| compound | symmetry | theory | result |
|---|---|---|---|
| C10H12CdN10O4S2 | P21/c | r2SCAN+rVV10 | elastic stiffness constant C46 10.3 GPa |
| Zr8Co3Pd | C222 | DFT (r2SCAN) | Pd-site Vzz -7.63 ×10²¹ V/m²; η of the EFG at Pd 0.59; magnitude of e²qQ/h at the Pd site 122 MHz; maximum palladium nuclear quadrupole resonance (NQR) frequency 34.5 MHz |
| LaZn2Sn2 | I4/mmm | DFT (r2SCAN) | mean La Bader volume 24.9 Å³; mean Zn Bader volume 18.6 Å³; mean Sn Bader volume 27.7 Å³ |
| TaCrCo | Amm2 | DFT (r2SCAN) | mean Ta Bader volume 14.9 Å³; mean Cr Bader volume 11.8 Å³; mean Co Bader volume 12.9 Å³ |